Relaxed structures from a DFT study of Sb on Se's site in MgZn7Se8 (F-43m)

They can include metastable forms and reference structures, such as a clean host or a free molecule. Learned potentials proposed many of the starting structures, and made any amorphous part.

A periodic cell (Mg4SbSe31Zn28, charge +2, atomic moments summing to 0.6 μB), relaxed in r2SCAN:
64
Lattice="0 11.4043 0 -11.4043 0 0 0 0 11.4043" pbc="T T T"
Zn -2.828 8.577 0.02
Mg -0.001 11.4 0.022
Zn -2.759 2.745 0.094
Mg -5.702 5.704 0.062
Zn -8.677 8.652 0.112
Se -4.266 1.362 1.42
Se -7.186 4.205 1.441
Se -1.348 4.256 1.395
Se -10.035 7.12 1.434
Se -7.141 10.048 1.399
Se -9.929 1.453 1.461
Se -4.211 7.18 1.452
Se -1.443 9.934 1.487
Zn -2.814 5.673 2.747
Zn -5.712 8.59 2.745
Zn -11.396 2.823 2.842
Zn -5.732 2.788 2.756
Zn -8.58 5.673 2.767
Zn -0.006 8.532 2.871
Zn -8.575 11.381 2.858
Zn -2.855 11.376 2.853
Se -4.191 4.15 4.093
Se -7.195 7.193 4.12
Se -7.129 1.421 4.242
Se -9.956 4.265 4.235
Se -1.44 7.079 4.23
Se -4.304 9.95 4.233
Se -1.415 1.4 4.267
Se -9.985 9.961 4.294
Zn -5.613 5.728 5.115
Zn -8.853 2.537 5.398
Zn -2.616 8.765 5.387
Zn -2.832 2.813 5.685
Zn -8.559 8.542 5.707
Zn -0.033 11.361 5.704
Mg -11.386 5.689 5.766
Mg -5.707 11.391 5.775
Se -9.992 1.381 7.139
Se -1.464 9.933 7.138
Se -4.243 1.492 7.159
Se -1.471 4.215 7.172
Se -9.903 7.145 7.173
Se -7.145 9.882 7.189
Se -6.629 4.788 7.296
Sb -4.704 6.701 7.356
Zn -2.88 0.019 8.543
Zn -11.369 8.529 8.54
Zn -11.399 2.829 8.577
Zn -5.595 2.893 8.621
Zn -8.523 11.374 8.564
Zn -8.501 5.809 8.652
Zn -2.694 5.497 8.818
Zn -5.856 8.6 8.836
Se -1.442 1.425 9.932
Se -7.119 1.465 9.914
Se -9.934 4.266 9.919
Se -9.97 9.969 9.929
Se -1.396 7.15 9.989
Se -4.258 9.997 9.994
Se -4.188 4.167 10.135
Se -7.27 7.212 10.185
Zn -5.717 0.036 11.363
Zn -8.565 2.822 11.378
Zn -11.355 5.675 11.363

A periodic cell (Mg4SbSe31Zn28, charge +3), relaxed in HSE06 with forces of up to 0.11 eV/Å left:
64
Lattice="0 11.4043 0 -11.4043 0 0 0 0 11.4043" pbc="T T T"
Mg -11.4 0.019 -0.001
Zn -2.817 8.511 0.023
Zn -2.843 2.715 0.093
Zn -11.276 5.48 0.123
Mg -5.723 5.706 0.062
Zn -8.649 8.546 0.063
Zn -6.025 0.255 0.262
Se -9.945 1.47 1.436
Se -1.48 4.265 1.431
Se -10.08 7.128 1.419
Se -4.234 7.172 1.425
Se -1.481 9.954 1.41
Se -4.283 1.34 1.488
Se -7.194 4.234 1.452
Se -7.14 9.918 1.451
Zn -8.558 0.022 2.832
Zn -5.725 2.839 2.829
Zn -11.389 2.862 2.831
Zn -8.617 5.692 2.806
Zn -2.85 5.76 2.848
Zn -5.629 8.555 2.867
Zn -0.071 8.573 2.857
Zn -2.854 11.313 2.915
Se -7.162 1.463 4.234
Se -1.435 1.451 4.208
Se -9.958 4.255 4.242
Se -4.255 4.274 4.221
Se -7.159 7.155 4.204
Se -9.974 9.985 4.194
Se -1.477 7.18 4.274
Se -4.217 9.886 4.337
Zn -6.033 5.393 5.353
Zn -11.26 0.158 5.546
Zn -8.616 8.547 5.63
Mg -5.688 0.022 5.663
Zn -2.867 2.813 5.651
Zn -8.53 2.884 5.677
Mg -0.002 5.72 5.675
Zn -2.615 8.72 5.764
Se -1.179 10.2 7.042
Se -9.941 1.505 7.096
Se -4.247 1.462 7.12
Se -1.481 4.231 7.108
Se -9.942 7.163 7.107
Se -7.237 9.992 7.067
Se -7.111 4.288 7.164
Sb -3.601 7.606 8.017
Zn -2.717 0.093 8.391
Zn -11.263 8.696 8.422
Zn -8.635 0.024 8.51
Zn -5.698 2.793 8.522
Zn -0.023 2.813 8.517
Zn -8.614 5.708 8.503
Zn -2.733 5.114 8.901
Zn -6.313 8.829 8.88
Se -4.12 9.703 9.565
Se -1.498 7.214 9.686
Se -7.172 1.419 9.924
Se -1.463 1.452 9.948
Se -9.996 4.252 9.911
Se -9.929 9.97 9.97
Se -4.376 4.047 10.145
Se -7.295 7.07 10.052
Zn -8.579 2.859 11.383

A periodic cell (Mg4SbSe31Zn28, charge +2, net moment 1 μB), relaxed in HSE06:
64
Lattice="0 11.4043 0 -11.4043 0 0 0 0 11.4043" pbc="T T T"
Mg -11.4 0.017 0.001
Zn -2.82 2.816 0.025
Zn -8.558 2.853 0.009
Mg -5.699 5.68 0.035
Zn -11.335 5.627 0.056
Zn -8.666 8.557 0.077
Zn -5.997 0.263 0.267
Se -4.26 1.421 1.437
Se -1.423 4.262 1.438
Se -4.231 7.157 1.426
Se -7.135 9.932 1.442
Se -1.491 9.949 1.395
Se -9.935 1.456 1.455
Se -7.165 4.237 1.472
Se -10.017 7.117 1.484
Zn -2.831 5.729 2.827
Zn -5.623 8.557 2.84
Zn -0.066 8.566 2.835
Zn -2.819 11.4 2.839
Zn -8.553 0.013 2.856
Zn -5.699 2.849 2.855
Zn -11.374 2.864 2.853
Zn -8.565 5.7 2.851
Se -7.158 1.469 4.246
Se -1.418 1.451 4.244
Se -7.116 7.175 4.25
Se -9.988 9.98 4.208
Se -4.234 9.996 4.215
Se -9.939 4.262 4.262
Se -4.239 4.28 4.263
Se -1.485 7.18 4.254
Zn -6.009 5.409 5.409
Zn -11.305 0.091 5.611
Zn -8.637 8.542 5.649
Zn -2.722 8.751 5.634
Mg -5.689 0.016 5.677
Zn -2.84 2.824 5.706
Zn -8.549 2.864 5.703
Mg -0.026 5.709 5.689
Se -4.232 1.435 7.142
Se -9.98 1.491 7.118
Se -9.944 7.138 7.132
Se -7.281 10.021 7.072
Se -1.225 10.062 7.06
Se -7.115 4.263 7.18
Se -1.49 4.259 7.157
Sb -3.986 7.605 7.626
Zn -2.738 11.401 8.409
Zn -8.643 0.047 8.55
Zn -8.643 5.653 8.542
Zn -11.338 8.567 8.526
Zn -5.636 2.821 8.55
Zn -0.052 2.831 8.551
Zn -2.738 5.525 8.794
Zn -6.329 8.696 8.76
Se -4.079 9.53 9.487
Se -7.138 1.436 9.933
Se -1.489 1.417 9.939
Se -9.998 4.215 9.974
Se -4.268 4.176 10.031
Se -1.276 7.085 9.996
Se -9.943 9.96 9.961
Se -7.328 7.05 10.076
Zn -2.768 8.436 11.382

A periodic cell (Mg4SbSe31Zn28, charge +1, net moment 2 μB), relaxed in HSE06:
64
Lattice="0 11.4043 0 -11.4043 0 0 0 0 11.4043" pbc="T T T"
Zn -5.717 -0.001 0.007
Zn -8.554 2.848 0.006
Zn -2.841 2.819 0.025
Mg -5.7 5.704 0.019
Zn 0 5.686 0.006
Zn -8.584 8.563 0.025
Zn -2.85 8.554 0.019
Se -4.284 1.426 1.423
Se -1.428 4.274 1.419
Se -9.977 7.119 1.423
Se -7.129 9.975 1.419
Se -1.441 9.961 1.431
Se -9.943 1.459 1.456
Se -7.155 4.248 1.456
Se -4.244 7.159 1.451
Zn -8.546 0.005 2.849
Zn -2.828 0.021 2.821
Zn -5.719 2.841 2.845
Zn -11.398 2.857 2.848
Zn -8.562 5.685 2.846
Zn -2.836 5.721 2.836
Zn -11.381 8.575 2.821
Zn -5.683 8.567 2.836
Se -1.411 7.167 4.194
Se -4.237 9.993 4.194
Se -1.418 1.437 4.266
Se -7.153 1.453 4.252
Se -9.95 4.251 4.252
Se -4.254 4.278 4.271
Se -7.125 7.149 4.271
Se -9.965 9.985 4.267
Zn -5.884 5.519 5.599
Zn -2.746 8.658 5.583
Zn -11.385 0.018 5.684
Mg -5.682 0 5.688
Zn -8.577 2.826 5.691
Zn -2.854 2.823 5.701
Mg 0 5.722 5.688
Zn -8.579 8.55 5.702
Se -9.977 1.426 7.13
Se -1.45 4.245 7.137
Sb -4.231 7.173 7.089
Se -7.157 9.953 7.137
Se -1.386 10.017 7.119
Se -4.25 1.449 7.153
Se -7.178 4.226 7.168
Se -9.955 7.154 7.153
Zn -2.839 0.004 8.53
Zn -11.4 8.565 8.53
Zn -8.567 0.002 8.567
Zn -11.401 2.836 8.567
Zn -5.708 2.811 8.556
Zn -8.592 5.696 8.556
Zn -2.754 5.517 8.736
Zn -5.886 8.65 8.737
Se -1.46 1.452 9.943
Se -9.952 9.944 9.944
Se -7.135 1.413 9.981
Se -4.288 4.188 10.002
Se -9.989 4.269 9.98
Se -7.215 7.116 10.003
Se -1.426 7.147 9.971
Se -4.257 9.978 9.971
Mg -11.391 0.014 11.39

A periodic cell (Mg4SbSe31Zn28, net moment 1 μB), relaxed in HSE06:
64
Lattice="0 11.4043 0 -11.4043 0 0 0 0 11.4043" pbc="T T T"
Mg -11.394 0.01 0.003
Zn -2.846 2.822 0.024
Zn -8.544 2.86 0.015
Zn -0.01 5.697 0.001
Zn -8.581 8.558 0.024
Zn -5.706 11.394 0.002
Se -4.284 1.425 1.429
Se -1.424 4.272 1.428
Se -9.978 7.119 1.429
Se -7.132 9.979 1.429
Se -1.451 9.951 1.425
Se -9.94 1.463 1.461
Se -7.139 4.264 1.454
Se -4.247 7.156 1.451
Zn -2.837 0.008 2.82
Zn -5.703 2.852 2.849
Zn -2.838 5.72 2.847
Zn -11.395 8.565 2.82
Zn -5.683 8.565 2.847
Zn -8.544 0.007 2.857
Zn -11.396 2.859 2.857
Zn -8.55 5.7 2.851
Se -1.413 7.166 4.202
Se -4.237 9.991 4.202
Se -1.417 1.424 4.258
Se -7.147 1.464 4.251
Se -9.94 4.256 4.251
Se -4.25 4.275 4.281
Se -7.125 7.152 4.283
Se -9.979 9.986 4.258
Zn -5.845 5.554 5.629
Zn -2.785 8.619 5.627
Zn -11.393 0.01 5.694
Zn -8.567 2.837 5.703
Zn -2.836 2.823 5.71
Mg -0.006 5.713 5.695
Zn -8.579 8.568 5.711
Mg -5.691 11.397 5.695
Se -9.976 1.427 7.121
Se -1.384 4.178 7.135
Se -7.226 10.02 7.137
Se -1.395 10.008 7.129
Se -4.249 1.448 7.155
Se -7.163 4.239 7.176
Se -9.955 7.155 7.155
Sb -4.229 7.176 7.164
Zn -8.589 0.021 8.576
Zn -11.383 2.815 8.575
Zn -5.691 2.822 8.575
Zn -2.804 5.543 8.559
Zn -8.581 5.713 8.575
Zn -0.01 8.549 8.554
Zn -5.857 8.601 8.56
Zn -2.854 11.393 8.554
Se -7.135 1.42 9.993
Se -1.456 1.442 9.958
Se -4.247 4.195 9.989
Se -9.983 4.269 9.992
Se -1.439 7.109 9.96
Se -7.208 7.157 9.989
Se -9.962 9.947 9.958
Se -4.294 9.966 9.962
Mg -5.69 5.714 11.381
Zn -2.86 8.543 11.387

A periodic cell (Mg4SbSe31Zn28, charge -1), relaxed in HSE06:
64
Lattice="0 11.4043 0 -11.4043 0 0 0 0 11.4043" pbc="T T T"
Mg -11.398 0.007 0.001
Zn -5.706 0.005 0.01
Zn -2.853 2.83 0.012
Zn -11.398 5.697 0.01
Zn -8.574 8.55 0.012
Se -4.278 1.423 1.426
Se -7.148 4.255 1.44
Se -1.421 4.265 1.423
Se -9.98 7.125 1.427
Se -7.139 9.982 1.422
Se -1.446 9.957 1.444
Se -9.944 1.458 1.456
Se -4.252 7.151 1.454
Zn -2.852 0.003 2.834
Zn -5.709 2.839 2.838
Zn -8.563 5.694 2.839
Zn -11.4 8.551 2.835
Zn -0.004 2.848 2.857
Zn -2.855 5.695 2.858
Zn -5.709 8.549 2.857
Zn -8.554 11.399 2.857
Se -7.158 1.448 4.248
Se -9.955 4.245 4.247
Se -4.274 4.237 4.24
Se -7.165 7.13 4.241
Se -1.426 7.158 4.207
Se -4.246 9.977 4.207
Se -1.422 1.42 4.268
Se -9.983 9.982 4.269
Zn -11.403 0.001 5.707
Zn -8.565 2.838 5.706
Zn -2.852 2.849 5.704
Zn -5.73 5.673 5.671
Mg -0.018 5.707 5.701
Zn -8.554 8.551 5.705
Zn -2.827 8.578 5.669
Mg -5.696 11.386 5.702
Se -9.98 1.422 7.121
Se -7.159 4.244 7.128
Sb -4.277 7.131 7.136
Se -1.4 10.003 7.133
Se -4.25 1.448 7.154
Se -1.415 4.202 7.154
Se -9.956 7.153 7.154
Se -7.199 9.987 7.153
Zn -8.571 0.009 8.557
Zn -11.394 2.831 8.557
Zn -5.703 2.854 8.551
Zn -8.55 5.701 8.551
Zn -2.818 5.661 8.575
Zn -0.013 8.549 8.558
Zn -5.742 8.586 8.579
Zn -2.855 11.39 8.558
Se -7.133 1.424 9.981
Se -1.449 1.449 9.956
Se -4.239 4.206 9.976
Se -9.979 4.27 9.981
Se -1.397 7.127 10.01
Se -7.197 7.163 9.977
Se -9.956 9.956 9.956
Se -4.275 10.007 10.011
Zn -8.548 2.855 11.403
Mg -5.69 5.712 11.372
Zn -2.855 8.548 11.401

A periodic cell (Mg4SbSe31Zn28, net moment 1 μB), relaxed in HSE06:
64
Lattice="0 11.4043 0 -11.4043 0 0 0 0 11.4043" pbc="T T T"
Zn -2.844 2.821 0.023
Zn -11.388 5.674 0.031
Mg -5.683 5.69 0.004
Zn -8.575 8.547 0.019
Zn -2.833 8.537 0.021
Se -4.285 1.422 1.425
Se -7.153 4.242 1.447
Se -1.43 4.263 1.437
Se -9.98 7.123 1.424
Se -7.127 9.977 1.409
Se -1.445 9.967 1.444
Se -9.94 1.453 1.452
Se -4.244 7.154 1.457
Zn -2.843 0.019 2.831
Zn -8.58 5.678 2.825
Zn -11.396 8.562 2.829
Zn -5.699 8.554 2.848
Zn -8.545 11.399 2.841
Zn -11.402 2.844 2.853
Zn -5.709 2.851 2.854
Zn -2.854 5.698 2.864
Se -7.157 1.449 4.244
Se -9.957 4.242 4.248
Se -7.193 7.146 4.212
Se -1.424 7.162 4.209
Se -4.242 9.982 4.196
Se -1.428 1.441 4.273
Se -4.296 4.291 4.292
Se -9.983 9.991 4.261
Zn -2.79 8.624 5.638
Zn -11.397 0.016 5.689
Mg -5.679 0.002 5.684
Zn -8.576 2.826 5.692
Zn -2.856 2.864 5.713
Zn -5.867 5.689 5.662
Mg -0.009 5.707 5.7
Zn -8.585 8.543 5.681
Se -9.982 1.422 7.125
Se -7.175 4.228 7.134
Sb -4.229 7.095 7.09
Se -7.171 9.959 7.119
Se -1.382 10.009 7.124
Se -4.246 1.455 7.157
Se -1.45 4.245 7.172
Se -9.953 7.154 7.154
Zn -8.563 0.005 8.549
Zn -2.834 0 8.532
Zn -8.585 5.673 8.541
Zn -5.697 2.85 8.553
Zn -0.002 2.839 8.56
Zn 0 8.553 8.555
Zn -2.799 5.676 8.684
Zn -5.871 8.639 8.685
Se -9.934 9.947 9.945
Se -7.124 1.411 9.97
Se -1.452 1.444 9.952
Se -4.244 4.197 9.991
Se -9.982 4.257 9.988
Se -7.204 7.109 9.983
Se -1.365 7.138 10.035
Se -4.253 9.963 9.965
Mg -11.384 0 11.394
Zn -8.541 2.837 11.402
Zn -5.704 11.397 11.399

A periodic cell (Mg4SbSe31Zn28, charge +3, net moment 2 μB), relaxed in HSE06 with forces of up to 0.14 eV/Å left:
64
Lattice="0 11.4043 0 -11.4043 0 0 0 0 11.4043" pbc="T T T"
Zn -5.716 0.008 0.007
Zn -8.544 2.841 0.022
Mg -5.739 5.779 0.007
Zn -11.313 5.705 0.053
Zn -8.633 8.642 0.074
Zn -2.842 8.569 0.068
Zn -2.557 2.577 0.325
Se -9.952 1.457 1.442
Se -7.108 4.241 1.421
Se -4.237 7.152 1.443
Se -7.118 9.999 1.432
Se -4.297 1.411 1.452
Se -1.411 4.331 1.451
Se -9.956 7.143 1.463
Se -1.437 9.97 1.462
Zn -8.572 0 2.844
Zn -11.39 2.837 2.846
Zn -8.515 5.689 2.802
Zn -5.698 8.54 2.805
Zn -11.387 8.564 2.845
Zn -5.727 2.842 2.855
Zn -2.899 5.714 2.855
Zn -2.846 11.394 2.862
Se -7.156 1.441 4.228
Se -9.926 4.251 4.174
Se -1.442 7.124 4.226
Se -7.133 7.16 4.249
Se -4.275 9.943 4.237
Se -1.415 1.418 4.264
Se -4.252 4.245 4.275
Se -9.98 9.982 4.278
Zn -6.009 5.408 5.418
Zn -2.495 8.889 5.394
Zn -8.65 2.773 5.603
Mg -11.307 5.729 5.644
Zn -11.39 0.009 5.697
Mg -5.683 0.034 5.696
Zn -2.839 2.799 5.687
Zn -8.57 8.568 5.694
Se -9.955 1.386 7.121
Se -7.291 4.232 7.093
Se -1.296 4.162 7.051
Se -9.944 7.187 7.145
Se -7.144 9.966 7.126
Se -4.24 1.478 7.158
Se -1.412 10.017 7.18
Sb -4.692 6.556 7.687
Zn -5.819 2.797 8.412
Zn -11.318 8.605 8.54
Zn -8.51 0.033 8.556
Zn -2.908 0.012 8.555
Zn -11.303 2.802 8.56
Zn -8.651 5.708 8.555
Zn -2.154 5.473 8.779
Zn -6.003 8.82 8.865
Se -4.394 4.669 9.465
Se -1.484 1.489 9.907
Se -9.92 10.011 9.938
Se -7.091 1.46 9.983
Se -9.975 4.26 10.002
Se -7.3 7.161 10.009
Se -4.25 9.981 10.016
Se -1.289 7.229 10.061
Mg -0.004 0.022 11.381

A periodic cell (Mg4SbSe31Zn28, charge +3), relaxed in DD-RSH-CAM with forces of up to 0.16 eV/Å left:
64
Lattice="0 11.4043 0 -11.4043 0 0 0 0 11.4043" pbc="T T T"
Zn -2.816 8.516 0.025
Zn -2.845 2.708 0.103
Zn -11.296 5.496 0.102
Mg -5.725 5.705 0.063
Zn -8.653 8.539 0.069
Zn -6.002 0.23 0.237
Se -9.949 1.465 1.427
Se -7.189 4.24 1.448
Se -1.484 4.269 1.426
Se -10.094 7.125 1.418
Se -4.24 7.166 1.413
Se -7.135 9.911 1.445
Se -1.472 9.964 1.4
Se -4.282 1.325 1.491
Zn -8.552 0.021 2.826
Zn -5.719 2.84 2.827
Zn -11.387 2.868 2.826
Zn -8.619 5.697 2.804
Zn -2.851 5.762 2.845
Zn -5.627 8.554 2.864
Zn -0.076 8.573 2.858
Zn -2.853 11.306 2.919
Se -7.154 1.458 4.239
Se -1.437 1.453 4.201
Se -9.962 4.262 4.25
Se -4.25 4.278 4.223
Se -7.157 7.16 4.204
Se -9.973 9.983 4.188
Se -1.475 7.169 4.283
Se -4.229 9.886 4.349
Zn -6.014 5.413 5.368
Zn -11.254 0.165 5.539
Zn -2.866 2.814 5.65
Zn -8.616 8.547 5.629
Mg -5.69 0.024 5.662
Zn -8.521 2.891 5.679
Mg -0.002 5.719 5.674
Zn -2.608 8.728 5.759
Se -1.173 10.207 7.047
Se -9.939 1.512 7.093
Se -4.255 1.456 7.113
Se -1.482 4.245 7.099
Se -9.948 7.154 7.1
Se -7.227 9.994 7.056
Se -7.102 4.296 7.17
Sb -3.609 7.611 8.042
Zn -2.72 0.097 8.394
Zn -11.258 8.694 8.423
Zn -8.638 0.021 8.502
Zn -5.7 2.791 8.523
Zn -0.028 2.815 8.51
Zn -8.615 5.707 8.504
Zn -2.732 5.093 8.92
Zn -6.332 8.833 8.894
Se -4.13 9.713 9.575
Se -1.499 7.209 9.684
Se -7.171 1.409 9.918
Se -10.002 4.252 9.908
Se -1.457 1.449 9.956
Se -9.93 9.973 9.979
Se -7.295 7.056 10.065
Se -4.392 4.04 10.164
Mg -11.396 0.022 11.401
Zn -8.576 2.859 11.377

A periodic cell (Mg4SbSe31Zn28, charge +2, net moment 1 μB), relaxed in DD-RSH-CAM with forces of up to 0.14 eV/Å left:
64
Lattice="0 11.4043 0 -11.4043 0 0 0 0 11.4043" pbc="T T T"
Mg -11.397 0.017 0
Zn -8.552 2.85 0.007
Zn -2.818 2.813 0.027
Mg -5.701 5.679 0.037
Zn -11.335 5.628 0.054
Zn -8.671 8.553 0.083
Zn -5.969 0.234 0.238
Se -9.939 1.449 1.447
Se -4.258 1.413 1.433
Se -1.423 4.261 1.438
Se -4.238 7.15 1.417
Se -7.13 9.926 1.435
Se -1.487 9.957 1.383
Se -7.157 4.242 1.47
Se -10.023 7.114 1.491
Zn -2.831 5.729 2.825
Zn -5.622 8.556 2.838
Zn -0.073 8.567 2.834
Zn -2.817 11.4 2.838
Zn -8.545 0.012 2.851
Zn -5.691 2.849 2.854
Zn -11.369 2.866 2.852
Zn -8.56 5.703 2.855
Se -1.418 1.452 4.242
Se -9.989 9.98 4.2
Se -4.245 10.005 4.218
Se -7.15 1.465 4.252
Se -9.943 4.271 4.271
Se -4.234 4.284 4.267
Se -7.11 7.18 4.255
Se -1.482 7.17 4.263
Zn -5.989 5.429 5.43
Zn -11.299 0.096 5.607
Zn -8.638 8.543 5.645
Zn -2.714 8.766 5.622
Mg -5.69 0.018 5.676
Zn -2.839 2.823 5.706
Zn -8.542 2.869 5.706
Mg -0.025 5.71 5.689
Se -4.24 1.427 7.134
Se -9.981 1.499 7.116
Se -1.487 4.269 7.147
Se -9.947 7.13 7.125
Se -7.277 10.03 7.059
Se -1.22 10.066 7.063
Se -7.108 4.269 7.187
Sb -3.998 7.611 7.633
Zn -2.744 11.401 8.412
Zn -8.645 0.049 8.543
Zn -5.637 2.818 8.549
Zn -0.06 2.831 8.549
Zn -8.647 5.649 8.543
Zn -11.333 8.566 8.525
Zn -2.739 5.508 8.806
Zn -6.363 8.709 8.78
Se -4.102 9.538 9.493
Se -7.134 1.427 9.928
Se -1.485 1.407 9.947
Se -10.002 4.207 9.974
Se -4.282 4.173 10.045
Se -1.279 7.089 9.991
Se -9.945 9.966 9.967
Se -7.333 7.035 10.091
Zn -2.774 8.441 11.38

A periodic cell (Mg4SbSe31Zn28, charge +1, net moment 2 μB), relaxed in DD-RSH-CAM:
64
Lattice="0 11.4043 0 -11.4043 0 0 0 0 11.4043" pbc="T T T"
Zn -5.714 0.001 0.013
Zn -8.555 2.848 0.008
Zn -2.84 2.816 0.032
Zn -11.402 5.69 0.013
Mg -5.701 5.702 0.029
Zn -8.587 8.563 0.032
Zn -2.847 8.555 0.021
Se -4.283 1.422 1.425
Se -1.431 4.276 1.424
Se -9.981 7.121 1.425
Se -4.247 7.157 1.449
Se -7.127 9.972 1.425
Se -1.434 9.969 1.426
Se -9.951 1.453 1.452
Se -7.154 4.249 1.461
Zn -8.544 0.007 2.846
Zn -2.824 0.026 2.817
Zn -5.712 2.837 2.844
Zn -11.396 2.86 2.846
Zn -8.567 5.691 2.844
Zn -2.838 5.721 2.839
Zn -11.376 8.579 2.817
Zn -5.682 8.565 2.84
Se -1.401 7.166 4.194
Se -4.237 10.003 4.193
Se -1.416 1.439 4.264
Se -7.148 1.451 4.257
Se -9.953 4.255 4.257
Se -4.259 4.277 4.27
Se -7.126 7.144 4.27
Se -9.964 9.987 4.264
Zn -5.902 5.5 5.585
Zn -2.729 8.674 5.567
Zn -11.378 0.025 5.676
Mg -5.679 0.002 5.686
Zn -8.583 2.821 5.69
Zn -2.853 2.825 5.698
Mg -11.402 5.724 5.686
Zn -8.578 8.55 5.698
Se -9.98 1.423 7.13
Se -4.249 1.447 7.149
Se -1.45 4.251 7.132
Se -9.957 7.154 7.149
Sb -4.225 7.178 7.081
Se -7.152 9.953 7.133
Se -1.38 10.024 7.107
Se -7.182 4.221 7.166
Zn -2.838 0.002 8.528
Zn -11.402 8.566 8.528
Zn -8.568 0.002 8.558
Zn -11.401 2.836 8.558
Zn -5.712 2.804 8.555
Zn -8.599 5.692 8.555
Zn -2.742 5.499 8.755
Zn -5.903 8.661 8.756
Se -1.459 1.451 9.945
Se -9.953 9.944 9.945
Se -7.138 1.408 9.985
Se -4.296 4.185 10.009
Se -9.995 4.265 9.984
Se -7.219 7.108 10.009
Se -1.423 7.142 9.975
Se -4.26 9.98 9.976
Mg -11.388 0.015 11.387

A periodic cell (Mg4SbSe31Zn28, net moment 1 μB), relaxed in DD-RSH-CAM:
64
Lattice="0 11.4043 0 -11.4043 0 0 0 0 11.4043" pbc="T T T"
Mg -11.395 0.009 0.002
Zn -2.842 2.821 0.028
Zn -8.542 2.862 0.02
Zn -0.007 5.696 0.006
Zn -8.582 8.562 0.028
Zn -5.708 11.396 0.007
Se -4.283 1.423 1.427
Se -1.427 4.273 1.433
Se -9.98 7.119 1.427
Se -4.25 7.153 1.444
Se -7.131 9.976 1.434
Se -1.453 9.95 1.415
Se -9.946 1.458 1.456
Se -7.131 4.273 1.453
Zn -2.835 0.01 2.814
Zn -5.699 2.851 2.846
Zn -8.551 5.705 2.847
Zn -2.84 5.722 2.848
Zn -11.393 8.568 2.815
Zn -5.681 8.563 2.848
Zn -8.543 0.009 2.857
Zn -11.394 2.861 2.857
Se -1.405 7.165 4.204
Se -4.238 9.999 4.204
Se -1.417 1.423 4.255
Se -7.143 1.464 4.255
Se -9.94 4.261 4.255
Se -4.253 4.274 4.28
Se -7.127 7.149 4.282
Se -9.98 9.985 4.256
Zn -5.852 5.548 5.625
Zn -2.778 8.625 5.618
Zn -11.387 0.015 5.69
Zn -8.569 2.834 5.705
Zn -2.836 2.823 5.708
Mg -0.004 5.714 5.694
Zn -8.579 8.567 5.709
Mg -5.69 11.4 5.694
Se -9.977 1.426 7.127
Se -1.38 4.181 7.13
Se -7.222 10.024 7.131
Se -1.389 10.014 7.119
Se -4.25 1.442 7.154
Se -7.166 4.237 7.178
Se -9.961 7.154 7.154
Sb -4.226 7.179 7.165
Zn -8.59 0.021 8.577
Zn -11.383 2.814 8.577
Zn -5.692 2.82 8.576
Zn -2.8 5.536 8.563
Zn -8.583 5.712 8.576
Zn -0.017 8.549 8.553
Zn -5.865 8.605 8.565
Zn -2.855 11.386 8.554
Se -7.139 1.42 9.995
Se -1.456 1.435 9.96
Se -4.25 4.194 9.996
Se -9.983 4.266 9.995
Se -1.433 7.1 9.966
Se -7.209 7.155 9.996
Se -9.969 9.947 9.96
Se -4.303 9.972 9.968
Mg -5.689 5.715 11.38
Zn -2.861 8.542 11.378

A periodic cell (Mg4SbSe31Zn28, charge -1), relaxed in DD-RSH-CAM:
64
Lattice="0 11.4043 0 -11.4043 0 0 0 0 11.4043" pbc="T T T"
Mg -11.398 0.006 0
Zn -5.712 0.011 0.015
Zn -2.85 2.828 0.016
Zn -8.547 2.855 -0.001
Zn -11.392 5.691 0.015
Zn -8.576 8.554 0.017
Se -4.279 1.423 1.425
Se -7.143 4.259 1.435
Se -1.424 4.268 1.427
Se -9.981 7.124 1.426
Se -4.254 7.15 1.448
Se -7.135 9.98 1.427
Se -1.443 9.959 1.439
Se -9.949 1.454 1.453
Zn -2.849 0.008 2.831
Zn -5.711 2.836 2.834
Zn -8.567 5.692 2.834
Zn -11.396 8.554 2.832
Zn -0.005 2.849 2.857
Zn -2.858 5.696 2.861
Zn -5.707 8.546 2.861
Zn -8.554 11.398 2.858
Se -4.281 4.233 4.238
Se -7.171 7.122 4.237
Se -1.419 7.157 4.208
Se -4.247 9.985 4.207
Se -7.154 1.445 4.251
Se -1.424 1.422 4.271
Se -9.958 4.25 4.251
Se -9.981 9.979 4.271
Zn -11.396 0.007 5.702
Zn -8.57 2.833 5.703
Zn -2.854 2.853 5.704
Zn -5.734 5.67 5.668
Mg -0.017 5.707 5.7
Zn -8.55 8.549 5.705
Zn -2.825 8.58 5.668
Mg -5.696 11.386 5.7
Se -9.98 1.423 7.125
Se -7.165 4.239 7.12
Sb -4.28 7.124 7.134
Se -1.393 10.01 7.123
Se -4.252 1.443 7.152
Se -1.408 4.205 7.151
Se -9.96 7.151 7.152
Se -7.198 9.995 7.152
Zn -5.702 2.858 8.548
Zn -8.545 5.701 8.549
Zn -8.573 0.012 8.56
Zn -11.391 2.83 8.56
Zn -2.814 5.659 8.58
Zn -0.018 8.548 8.557
Zn -5.744 8.589 8.582
Zn -2.855 11.385 8.557
Se -7.132 1.428 9.979
Se -1.447 1.443 9.957
Se -4.241 4.206 9.985
Se -9.975 4.271 9.979
Se -1.389 7.118 10.018
Se -7.198 7.162 9.986
Se -9.961 9.956 9.958
Se -4.285 10.014 10.018
Mg -5.691 5.712 11.371
Zn -2.854 8.549 11.394
